DFT results

Crystal	Symmetry	System	Method	Remark	Highest zone-center phonon frequency [cm⁻¹]
beryllium mercury zinc selenide BeHg2Zn2Se5	I-4m2, #119	-1.2% strain applied along the [100] axis	HSE06 hybrid DFT	without LO-TO splitting	484